Calculated properties

We ran SevenNet-0 (machine-learned potential) on BaMn2As2 [I4/mmm] (+3% biaxial strain in the (110) plane) and found that its E(ε) − E(0) is 9.032 meV atom⁻¹ and its half-trace of the in-plane stress tensor (compression negative) is 2.141 GPa.

We ran DFT-PBEsol on Al6P5As [P-4m2, No. 115] (under an applied pressure of 2 GPa) and found that its cell length a is 3.865 Å, its unit-cell edge length c is 16.38 Å, its density is 2.658 g/cm3, its nearest-neighbor distance averaged over all atoms is 2.361 Å, its minimum first-shell distance around P is 2.356 Å and its distance from P to its farthest first-shell neighbor is 2.357 Å.

We ran PET-MAD-S 1.6 (machine-learned potential) on w-BN [P63mc] (remark: doubtful: it includes the strain energy of another functional's geometry) and found that its relative total energy (P63/mmc phase taken as zero) is 65.49 meV atom⁻¹.

When Ni4InGaSn2 [Pmmm, No. 47] is calculated with DFT-PBEsol, the mean atomic volume is 15 Å3/atom.

When ScInN2 [R-3m, No. 166] is calculated with mBJ, the electron effective mass m* is 0.86 m_e.

When Hf3Ti3PtAl2 [Amm2, No. 38] is calculated with DFT-PBE, the mean atomic volume is 19 Å3/atom.

We ran DFT (LDA) on HfVCl8 [P2, No. 3] (remark: doubtful: it includes the strain energy of another functional's geometry) and found that its E_form is -1.7 eV/atom.

When K5PS4Cl2 [Amm2, No. 38] is calculated with hybrid DFT (HSE06), the theoretical bandgap is 3.8 eV.

When TiNiGePb [Pmn2_1, No. 31] is calculated with DFT-PBEsol, the E_form is -0.3 eV/atom.

When Ca2AuGe [Amm2, No. 38] is calculated with DFT-PBEsol, the E_form is -0.7 eV/atom.

When Ga3InAlN5 [Cm, No. 8] is calculated with DFT (r2SCAN), the mean bond length between the Ga site and its 6 nearest neighbours is 2.202 Å.

We ran vdW-DF-C09 on HfV3N4 [Cmmm, No. 65] (constrained to the HfTi3N4 lattice) (remark: doubtful) and found that its density of states within about 0.2 eV of the Fermi energy is 0.729 states/eV per atom, its DOS spin polarization near E_F is 36.03 % and its largest atomic spin magnetic moment is 0.942 Bohr magnetons.